CuAlSeS (No. 9) | HSE06 | calculated direct gap E_g^dir: 2.70 eV
Y4Ga2O (No. 11) | PBEsol | formation energy from the elements: -1.23 eV per atom
TaNiPt2 (No. 139) | r2SCAN | v_F (rms): 5.42 10⁵ m/s | plasma frequency along the a axis: 4.39 eV | ω_p,b: 4.39 eV | c-axis plasma energy ħω_p: 4.91 eV
Tl2TeI6 (No. 14) | r²SCAN+rVV10 | calculated Kane energy parameter of the lowest vertical band-to-band transition: 0.60 eV | calculated absorption onset relative to the band gap: 0.15 eV
Zr3CN2(10-12) slab (No. 164) | r2SCAN | surface energy per unit area: 1.64 J/m^2
ZrIrSi (No. 62) | r2SCAN | formation energy from the elements: -1.20 eV per atom
calcium magnesium nitride (No. 164) | r2SCAN | ε_∞ (r2SCAN): 5.15
Ni3RuSi4 (No. 6) | r2SCAN | room-temperature resistivity: 25.1 μΩ·cm
VPd6Al (Fm-3m) | r2SCAN | formation energy from the elements: -0.45 eV per atom
AlMoO4 (No. 65) | r²SCAN+U | bulk modulus: 246 GPa
Y7Rh3(10-10) slab (No. 186) | r2SCAN | work function φ: 2.89 eV
MgAl10GeN12 (No. 111) | HSE06 | formation energy from the elements: -1.32 eV per atom
K3Sr2SbO6 (No. 12) | Boltzmann equation in the hybrid HSE06 | HSE06 BTE fraction of phonon thermal conductivity arising from intermode tunneling at room temperature: 8.00 % | κ_L,max/κ_L,min at room temperature (HSE06, BTE): 1.40 | κ_L along the lowest-κ_L direction (HSE06, 300 K): 3.23 W/(m K) | mean relative phonon linewidth at room temperature (BTE, HSE06): 2.90 % | mean phonon thermal conductivity at room temperature from Boltzmann transport with the HSE06 hybrid functional: 3.82 W/(m K)
MgCdSe2 (P-4m2) | r²SCANh | calculated direct gap E_g^dir: 2.59 eV | calculated band gap with SOC: 2.47 eV | crystal density: 4.46 g/cm³ | formation energy ΔE_cp relative to the most competing phases: 5 meV/atom
Sr3SbBO3 (No. 194) | r2SCAN | crystal density: 4.35 g/cm³ | formation energy ΔE_cp relative to the most competing phases: -56 meV/atom | crystal binding energy relative to isolated atoms: 5.42 eV per atom
Ti3CO3(001) slab (No. 11) | r2SCAN | surface energy per unit area: 0.84 J/m^2